formula	system	method	remark	result
clean Ge(100)-p(2×2) with buckled dimers	reaction Ta(NMe2)5 → Ta(NMe2)4* + NMe2* (dissociative adsorption), periodic surface cell, 1.28 nm²	HSE06-D3(BJ)//r2SCAN+rVV10	not checked against measurements	adsorption energy before reaction (negative if bound) -1.52 eV; reaction energy (from the separated reactants to the product) -2.19 eV; reaction energy (from the separated reactants to the product, at the best site found) -2.33 eV
α-cristobalite SiO2(101) with 4.9 single silanols per nm²	etch step (*O)SiCl3 + Cl2(g) → *OCl + SiCl4(g) (Cl2 breaking the last Si-O back bond; once the site has reacted with 2 HCl), 1.63 nm² cell	HSE06-D3(BJ)//r2SCAN+rVV10 with a ωB97M-V cluster correction	not checked against measurements	adsorption energy before reaction (negative if bound) -0.28 eV; reaction energy (from the separated reactants to the separated products) 1.59 eV; reaction energy (from the separated reactants to the adsorbed products, before desorption) 1.20 eV; desorption energy of the gaseous product 0.39 eV